Computed values

## UO₃ (uranyl oxide) (C2/m, monoclinic)
DFT-r2SCAN results
shear modulus: 40 GPa
Young's modulus: 103 GPa

## DyAuSn (F-43m)
DFT-r2SCAN results
shear modulus: 47 GPa
Young's modulus: 121 GPa